DFT results

Compound & Symmetry & System & Theory & Remark & Result \\
\hline
Cl-terminated Si(111) (one Cl per top Si atom) with 0.9 Cl per nm² replaced by F & - & 1.15 nm^2 surface supercell & r²SCAN+rVV10 & - & number of severed backbonds in the slab cell 0.0 \\
polar orthorhombic (Pca21) HfO$_2$ & - & (011) film, +1% biaxial strain, homogeneous switching via the tetragonal phase & r²SCAN+rVV10 & the tetragonal structure is no minimum here, so the path may pass by others & mean anion–cation relative displacement 0.556 Å; path-averaged Z* per anion -1.93 e \\
nickel monoaluminide & Pm$\bar{3}$m, #221 & freestanding 1.29-nm-thick (100)-oriented thin film, ordered array of 6.1 nitrogen adatoms per nm² on the upper face of 9 atomic layers ending in aluminum on both sides & DFT (r2SCAN) & this method missed its lab check on elements' work functions & work function Φ averaged over both faces 3.91 eV \\
reaction dmap* → CH3N(CH3)CH2C(CH3)O* + H* on Si-terminated NiSi2(111) & - & dmap: 1-dimethylamino-2-propoxide & rev-vdW-DF2 & the barrier may be too low, as DFT didn't follow the whole path & C-H bond length in the transition state (breaking bond) 2.25 Å; rigid-slab imaginary frequency at the first-order saddle point, given as a positive number 235 cm^-1; net Bader charge of the adsorbate at the transition state -1.23 e; change in forward activation energy on including zero-point energy -0.21 eV \\
monoclinic P21/c phase of Hf$_{0.5}$Zr$_{0.5}$O$_2$ with 12.5% substitutional V on the cation sublattice, compensated by vacancies on 3.12% of the same sublattice & - & no applied stress, one SQS realization with cell contents Zr$_{14}$Hf$_{13}$V$_4$O$_{64}$ & hybrid DFT (HSE06) & not checked against measurements & calculated E$_{gap}$ (counting any defect levels) 3.8 eV \\
Cu & Fm-3m & dissolved Ag & optB86b-vdW on r²SCAN geometries & the same calculation in r2SCAN missed its lab check on differences between solutes & equilibrium E$_a$ for diffusion via vacancies, from the ground-state site 1.74 eV \\
the aqueous cleavage of the Si-C bond of Si(OH)3-C≡CH (a cluster model of a low-k film, as made or after a plasma) by water & - & 3 further explicit waters, in pure water, associative path & ωB97M-V/C-PCM//B3LYP-D4 & this method missed its lab check; the change with temperature is unreliable & log10 of the reaction rate per bond in 1/s from the Eyring equation for pure water at 80 °C -5.8; log10 of the reaction rate per bond in 1/s from the Eyring equation for pure water at 160 °C -4.0 \\
Mo(CH$_2$CHCH$_2$)(CO)* dissociation into Mo(CH$_2$CHCH$_2$)* and CO* on Mo(321) & - & - & harmonic transition-state theory on optB88-vdW//rev-vdW-DF2 & the same calculation in rev-vdW-DF2 missed its lab check on barriers; the saddle has no imaginary mode on a rigid slab & log10 of the rate constant of the forward reaction in s⁻¹ at 200 °C 4.4; log10 of the rate constant of the forward reaction in s⁻¹ at 300 °C 5.8; log10 of the rate constant of the forward reaction in s⁻¹ at 400 °C 6.9; common logarithm of the rate constant of the back reaction in s⁻¹ per site, at 300 °C and unit coverages 8.6 \\
HfO$_2$/Ge(001) stack & - & Hf atom (bonded to 7 O at 2.03 to 2.20 Å; 5.4 Å into the amorphous HfO2 from the interface) in a stack & PBEsol ΔSCF on HSE06 geometries & atoms' shifts narrowly missed their lab check; one small model of the interface; the frozen core made Hf's shifts 21% too large in test molecules & ΔE$_B$(Hf 4f) referenced to the average line position inside the a-HfO$_2$ layer -0.31 eV; initial-state Hf 4f CLS (vs. a-HfO$_2$ interior average) -0.34 eV; Hf 4f final-state shift vs. the mean BE inside the a-HfO$_2$ layer 0.03 eV \\
Ti(NH$_2$)F$_4$ on the N/Ti-terminated (100) surface of TiN & - & - & RPBE//rev-vdW-DF2 & the same calculation in rev-vdW-DF2 missed its lab check & formation energy (reference phases: Ti(s), HF(g), NH$_3$(g), H$_2$(g)) -7.82 eV \\
intermediate of the gas-phase silylation Rh(acac)(cod) + Si2H6 → Rh(SiH3)(cod) + SiH3OC(CH3)(CHC(CH3)(O)) & - & singlet, whose only reacting bonds are the old Rh-O and the new Rh-Si; acac: acetylacetonate, cod: 1,5-cyclooctadiene & ωB97X-D3(BJ) & - & entropy with respect to the infinitely separated reactants (298 K, 1 bar) -169.9 J/(mol K); length of the additional Rh-Si bond between the two reactants 2.33 Å; Mayer bond order of the additional Rh–Si bond between the two reactants 0.90; net charge of the first reactant fragment from Hirshfeld population analysis 0.24 e \\
amorphous In-Zn-O with In:Zn = 2:1 & - & O atom (bonded to 4 In; 3.89 Å from the defect) at an O vacancy (charge 0; the missing O was bonded to 3 In; nearest metals In at 1.7 Å, In at 1.8 Å, In at 2.8 Å, In at 3.3 Å and In at 3.7 Å) & DFT (r2SCAN) & not checked against measurements; a learned potential made the glass; with the core hole its sign may differ & O 1s XPS binding energy shift (initial-state approximation) referenced to the mean of all O sites in the defect-free film 0.33 eV; O 1s binding energy shift in the initial-state approximation, relative to the same atom without the defect -0.15 eV \\
H-transfer step from adsorbed C$_2$H$_4$ to the Ru(10$\bar{1}$1) surface, C$_2$H$_4$* → CH$_2$CH* + H* & - & - & r²SCAN+rVV10//rev-vdW-DF2 & the same calculation in rev-vdW-DF2 missed its lab check & activation energy (E$_a$) relative to the adsorbed reactant state 0.35 eV; E$_a$,app (from the gas-phase reactant) -1.56 eV \\
a shorted capacitor of tetragonal (P4mm) PbTiO3 (001) between Pt(001) electrodes & - & 17 cation planes thick, ending in PbO, fcc Pt strained to fit the film, abrupt single-domain model, with La in place of all the outermost cations at its top interface, polarized toward the top interface & r²SCAN+rVV10 & not checked against measurements; carriers spilled into the film in r2SCAN+rVV10, so barriers and fields reflect a pinned band edge, not the interface & n-type Schottky barrier shift at the top interface with respect to the stoichiometric case -1.33 eV \\
dissociative electron attachment to gas-phase SbO$_2$Cl yielding SbOCl⁻ + O & - & - & PBE0-D3(BJ)//ωB97X-D3(BJ) & not checked against measurements & 0 K thermochemical threshold energy 0.11 eV \\
SiOCH, modeled as methylated amorphous SiO$_2$ with 2.8 Si-CH$_3$ and 1.4 OH per nm² & - & reaction O-[C4H12NSi]* + CoCp2 → O-Co(C5H5)* + [C4H12NSi]C5H5 (CoCp2 = bis(cyclopentadienyl)cobalt) at a full inhibitor layer of bis(dimethylamino)dimethylsilane (bound by SiMe2(NMe2)2 + H* → SiC4H12N* + C2H7N; 0.7 per nm²), simulation cell cross-section 1.45 nm² & r²SCAN+rVV10 & not checked against measurements; from a constrained structure, not a true saddle; one patch of a glass that a learned potential made; the slab may have a lower form & apparent barrier (transition state vs. separated reactants) 3.74 eV; activation energy E$_a$ referenced to the adsorbed state 4.35 eV \\